Calculations on half-Heusler MgNiSb with r2SCAN yield a density of 6.20 g cm⁻³, an E$_{hull}$ (compound itself excluded from the hull) of -51 meV/atom, a cohesive energy of 3.40 eV/atom and an electronic DOS g(E$_F$) of 0.48 per eV per atom.

With r²SCAN+U, we obtain for MnCrF5 (space group C2/c) a shear modulus G of 37 GPa and a modulus of elasticity in tension of 96 GPa.

With r2SCAN, we obtain for ScPt$_2$Cu (space group P4/mmm) a shear modulus G of 78 GPa and a modulus of elasticity in tension of 205 GPa.

Calculations on GeSiSe$_3$ (space group P2$_1$/c) with HSE06 yield a calculated bandgap of 2.5 eV.